DFT results

LuNaKCsF6 in I-4 by PBEsol → highest Γ-point phonon frequency of the simulation cell 481.2 cm^-1
HfTe in Pnma by SevenNet-l3i5 (machine-learned potential) → highest Γ-point phonon frequency of the simulation cell 178.7 cm^-1
Pd2Pt2Ge in Pm by MACE-MPA-0 (machine-learned potential) → highest Γ-point phonon frequency of the simulation cell 245.1 cm^-1, formation energy referenced to the Cmmm phases of Pd4Ge and Pt4Ge -12.11 meV/atom
BaAsO3 in Fm-3m by MACE-MPA-0+D3(BJ) (machine-learned potential) → highest Γ-point phonon frequency of the simulation cell 520.6 cm^-1
Ti2Ge in I4/mcm by PET-OMat-S (machine-learned potential) → highest Γ-point phonon frequency of the simulation cell 333.3 cm^-1
ordered CuIn0.5Al0.5Se2 in I-4 by HISS → highest Γ-point phonon frequency of the simulation cell 359.4 cm^-1
Sr2CaSnO in P4/mmm by MACE-MPA-0 (machine-learned potential) → highest Γ-point phonon frequency of the simulation cell 307.6 cm^-1
In3TlK2Br6 in C2 by r2SCAN → highest Γ-point phonon frequency of the simulation cell 126.8 cm^-1, formation energy referenced to the Immm phases of KTl2Br3 and KIn2Br3 0.054 meV/atom
HfLi3NaS4 in P-43m by PBEsol → highest Γ-point phonon frequency of the simulation cell 438.7 cm^-1, Voigt-Reuss-Hill Poisson ratio ν_VRH 0.320, aggregate compressional wave velocity V_P 3.622 km s⁻¹, polycrystalline transverse sound velocity 1.862 km s⁻¹, elastic Debye temperature θ_D 215.4 K
AgCu3Si2Se6 in P1 by HSE06 → highest Γ-point phonon frequency of the simulation cell 458.3 cm^-1, formation energy referenced to the Cmc21 phases of Cu2SiSe3 and Ag2SiSe3 6.112 meV/atom
Si2GeC in Cm by PBEsol → highest Γ-point phonon frequency of the simulation cell 763.4 cm^-1, formation energy referenced to the P63mc phases of SiC and SiGe 238.7 meV/atom
IrLiAs2O6 in R3 by r2SCAN → highest Γ-point phonon frequency of the simulation cell 687.5 cm^-1
VNbF6 in I4/mmm, +1% uniaxial strain along [110] by CHGNet 0.3.0 (machine-learned potential) (remark: doubtful) → highest Γ-point phonon frequency of the simulation cell 460.9 cm^-1, elastic strain energy 0.792 meV/atom, uniaxial normal stress (compression negative) 1.507 GPa
H3OCl in R3m by PBEsol+D3(BJ) → highest Γ-point phonon frequency of the simulation cell 2880 cm^-1
Cs2RbKCl2F2 in P2/m by r2SCAN → highest Γ-point phonon frequency of the simulation cell 206.9 cm^-1
AgAlSeS in I212121 by PET-OMAD-S (machine-learned potential) → highest Γ-point phonon frequency of the simulation cell 417.1 cm^-1, formation energy referenced to the I-42d phases of AgAlSe2 and AgAlS2 4.134 meV/atom
BiIr2SbP2 in P2_1 by BEEF-vdW → highest Γ-point phonon frequency of the simulation cell 440.2 cm^-1
Zn3MnTe4 in P-42m, +1.6% biaxial strain in the (110) plane, other dimensions held by HSE06 → highest Γ-point phonon frequency of the simulation cell 201.9 cm^-1, largest atomic spin magnetic moment 4.631 Bohr magnetons, elastic strain energy 4.931 meV/atom, average in-plane stress (tensile positive) 1.592 GPa
Li3InMn4Sn4 in I4mm by MACE-MPA-0 (machine-learned potential) → highest Γ-point phonon frequency of the simulation cell 298.5 cm^-1
ZnCdBeS3 in Cm by PBEsol → highest Γ-point phonon frequency of the simulation cell 591.6 cm^-1
Ni2MoTi3 in P4/mmm by PET-OMat-S (machine-learned potential) → highest Γ-point phonon frequency of the simulation cell 287.4 cm^-1
RbIBrCl in R3m by PBEsol → highest Γ-point phonon frequency of the simulation cell 236.8 cm^-1, formation energy referenced to the R-3m phases of RbIBr2 and RbICl2 3.670 meV/atom
SrSn4Se3S2 in Immm by PET-OMAD-S (machine-learned potential) → highest Γ-point phonon frequency of the simulation cell 214.4 cm^-1
Ru2Mg2O8ClF in Cm by SevenNet-l3i5 (machine-learned potential) → highest Γ-point phonon frequency of the simulation cell 869.4 cm^-1
ordered Na0.5Li0.5Cl in Amm2 by PBEsol → highest Γ-point phonon frequency of the simulation cell 285.9 cm^-1
Ag3Li3Sb2O8 in R3 by r2SCAN → highest Γ-point phonon frequency of the simulation cell 725.7 cm^-1
Ba2SH2 in I4/mmm by PBEsol → highest Γ-point phonon frequency of the simulation cell 895.8 cm^-1
SbGaO3 in Pcca by HSEsol+SOC → highest Γ-point phonon frequency of the simulation cell 830.0 cm^-1
TaAsP in P-1 by PBEsol → highest Γ-point phonon frequency of the simulation cell 379.0 cm^-1
ZrSnI6 in R-3 by HSE06 → highest Γ-point phonon frequency of the simulation cell 161.3 cm^-1
CdLiCsSe2 in I-4m2 by PET-OMat-S (machine-learned potential) → highest Γ-point phonon frequency of the simulation cell 304.3 cm^-1
ordered Mo0.25W0.75Se3 in R-3 by r2SCAN → highest Γ-point phonon frequency of the simulation cell 271.0 cm^-1, formation energy referenced to the Im-3 phases of WSe3 and MoSe3 0.721 meV/atom